Simulation summary

We ran HSE06 on triclinic ordered Hf₀.₅Zr₀.₅S₂ in P-1 (remark: doubtful: it includes the strain energy of another functional's geometry) and found that its energy relative to the C2/m order with 33% unlike pairs is -0.047 meV/atom.
We ran PET-MAD-S 1.6 (machine-learned potential) on monoclinic HfMo₂N₃ in C2/m (C2/m site ordering, fraction of unlike pairs = 50%) and found that its energy relative to the C2/m order with 33% unlike pairs is -32.11 meV/atom.